[rev-vdW-DF2] Si2Cl6* on NbSi2(10-12) (Si-terminated) with 5.2 Br per nm² pre-adsorbed, slab cell with a surface area of 1.53 nm² (remark: the surface itself rearranges): Cl-Si bond length within the adsorbate = 2.05 Å, Si-Si bond length within the adsorbate = 2.34 Å
[rev-vdW-DF2] Si2Cl6 adsorbed on Si-terminated IrSi(011) (axes b < a < c) precovered with 2.5 CH2CHCH2 per nm², slab cell with a surface area of 1.57 nm²: Cl-Si bond length within the adsorbate = 2.05 Å, Si-Si bond length within the adsorbate = 2.34 Å
[rev-vdW-DF2] adsorbed Si2Cl6 on the Si-terminated (111) surface of C54-phase TiSi2 at a C6H6 precoverage of 1.7 nm⁻², slab cell with a surface area of 1.82 nm²: Cl-Si bond length within the adsorbate = 2.05 Å, Si-Si bond length within the adsorbate = 2.37 Å
[rev-vdW-DF2] SiCl4 adsorbed on Ni-terminated δ-Ni2Si(100) (axes b < a < c) precovered with 2.9 CH2CHCH2 per nm², slab cell with a surface area of 1.05 nm²: Cl-Si bond length within the adsorbate = 2.04 Å